Tc replacing Zr in monoclinic O2Zr (P21/c) (charge -1, spin 1, about C1 symmetry, nucleus: Zr with 7 O at 2.06 to 2.28 Å, 3.34 Å from the atom with the most spin) was studied in HSE, where its atomic spin population (Voronoi partitioning) equals 0.005 electrons, its s contribution to the site's PAW-sphere spin magnetisation equals 0.002 electrons and its d-projected spin magnetization within the atom's PAW sphere equals 0.004 electrons. Within HSE, N on O's site next to interstitial H in hexagonal La2O3 (P-3m1) (charge +1, spin 1/2, on the O site with 6 La at a mean 2.73 Å, about C1 symmetry, nucleus: La with 6 O at 2.27 to 2.69 Å, 1 H at 2.52 Å and 1 N at 2.92 Å, 2.92 Å from the atom with the most spin) (remark: this charge is never the stable one) is found to have an atomic spin population (Voronoi partitioning) of 0.010 electrons, a s contribution to the site's PAW-sphere spin magnetisation of 0.001 electrons, an integrated p spin density inside the atomic PAW sphere of 0.007 electrons, a d-projected spin magnetization within the atom's PAW sphere of -0.001 electrons and a f-orbital spin population in the atom's PAW sphere of 0.001 electrons. The Al-Be pair (Al_Si–Be_Si) in 4H-CSi (4H polytype, charge 0, spin 1/2, on the hexagonal site of Si and the quasi-cubic site of Si, about Cs symmetry, nucleus: C with 1 Be at 1.74 Å, 2 Si at 1.85 Å and 1 Al at 2.08 Å, 3.05 Å from the atom with the most spin) was studied in r2SCAN on HSE06 geometries (remark: the ground state is unsure; may be spin-contaminated), where its atomic spin population (Voronoi partitioning) equals 0.035 electrons. F on O's site next to a vacancy of O in cubic Y2O3 (Ia-3) (charge 0, spin 1/2, about C1 symmetry, nucleus: Y with 5 O at 2.27 to 2.32 Å, 4.05 Å from the atom with the most spin) was studied in PBEsol on HSE06 geometries, where its atomic spin population (Voronoi partitioning) equals 0.093 electrons. Within PBEsol on HSE06 geometries, Ta replacing Al in sapphire (Al2O3) (charge -3, spin 1/2, about C1 symmetry, nucleus: Ta with 6 O at 2.10 to 2.24 Å, part of the defect and with the most spin) (remark: this charge is never the stable one) is found to have an atomic spin population (Voronoi partitioning) of 0.592 electrons. Within r2SCAN on HSE06 geometries, the Ga-Pt pair (Ga_Si–Pt_Si) in Si (charge 0, spin 1/2, about Cs symmetry, nucleus: Si with 4 Si at 2.35 to 2.36 Å, 5.99 Å from the atom with the most spin, mean of 2 alike) is found to have an atomic spin population (Voronoi partitioning) of 0.019 electrons. Within HSE, Cu on Ge's site in diamond-cubic Ge (Fd-3m) (at the measured lattice, charge 0, spin 1/2, about Cs symmetry, nucleus: Ge with 1 Cu at 2.36 Å and 3 Ge at 2.43 to 2.48 Å, 2.36 Å from the atom with the most spin, mean of 2 alike) (remark: probably depends on the cell's size; sensitive to the k-mesh) is found to have an atomic spin population (Voronoi partitioning) of 0.136 electrons, a s contribution to the site's PAW-sphere spin magnetisation of 0.013 electrons, an integrated p spin density inside the atomic PAW sphere of 0.074 electrons and a d-projected spin magnetization within the atom's PAW sphere of 0.001 electrons. The Ca-H pair (Ca_Hf–H_i) in monoclinic HfO2 (P21/c) (charge 0, spin 1/2, about C1 symmetry, nucleus: Ca with 1 H at 2.18 Å and 7 O at 2.21 to 2.48 Å, part of the defect, 2.48 Å from the atom with the most spin) was studied in HSE (remark: this charge is never the stable one), where its atomic spin population (Voronoi partitioning) equals 0.007 electrons, its integrated p spin density inside the atomic PAW sphere equals 0.002 electrons and its d-projected spin magnetization within the atom's PAW sphere equals 0.003 electrons. Zn on Si's site in zinc-blende SiGe (F-43m) (an ordered alloy, charge -1, spin 1/2, about Cs symmetry, nucleus: Ge with 3 Si at 2.38 to 2.39 Å and 1 Zn at 2.50 Å, with the most spin) was studied in HSE (remark: probably depends on the cell's size), where its atomic spin population (Voronoi partitioning) equals 0.227 electrons, its s contribution to the site's PAW-sphere spin magnetisation equals 0.014 electrons, its integrated p spin density inside the atomic PAW sphere equals 0.130 electrons and its d-projected spin magnetization within the atom's PAW sphere equals 0.001 electrons. Within r2SCAN on HSE06 geometries, the C-H pair (C_B–H_i) in hexagonal BN (at the measured lattice, charge +1, spin 1/2, about C3v symmetry, nucleus: C with 1 H at 1.20 Å and 3 N at 1.43 Å, part of the defect, 1.2 Å from the atom with the most spin) (remark: this charge is never the stable one) is found to have an atomic spin population (Voronoi partitioning) of 0.041 electrons. Within r2SCAN on HSE06 geometries, Fe on In's site in zinc-blende InP (F-43m) (charge -1, spin 2, about D2d symmetry, nucleus: P with 4 In at 2.56 to 2.57 Å, 6.42 Å from the atom with the most spin, mean of 4 alike) is found to have an atomic spin population (Voronoi partitioning) of 0.011 electrons. The Zr-Zr pair (Zr_Si–Zr_Si) in low quartz (O2Si) (charge -1, spin 1/2, about C1 symmetry, nucleus: Zr with 4 O at 1.97 to 1.99 Å, part of the defect and with the most spin) was studied in HSE (remark: a lower, rearranged state exists), where its atomic spin population (Voronoi partitioning) equals 0.423 electrons, its s contribution to the site's PAW-sphere spin magnetisation equals 0.052 electrons, its integrated p spin density inside the atomic PAW sphere equals 0.005 electrons, its d-projected spin magnetization within the atom's PAW sphere equals 0.221 electrons and its f-orbital spin population in the atom's PAW sphere equals 0.002 electrons.